Sn at the [1-10] Σ11 (332) symmetric tilt grain boundary in bcc Mo, substituting for Mo 1.9 Å from the boundary plane, one solute atom per 0.93 nm² by r²SCAN (remark: this method missed its lab check) → segregation energy from a substitutional site in bulk Mo (negative if bound) -0.18 eV